[PBEsol] tetragonal Mg6RhAg (space group I4/mmm), neutral vacant Ag site, 72-atom host supercell, chemical potentials taken from the elemental phases: ΔE_f = 0.5 eV
[MACE-MPA-0 (machine-learned potential)] tetragonal MnRh5Cu2 (space group I4/mmm), neutral Rh on the Mn site, 32-atom host supercell, chemical potentials taken from the elemental phases: ΔE_f = 0.6 eV